Compound & Space group & Theory & Volume per atom [Å^3/atom] \\
\hline
ruthenium monosilicide & P2_1/c & HSE06 & 12.7 \\
VSeTe & P3m1 & r2SCAN+rVV10 & 23.4 \\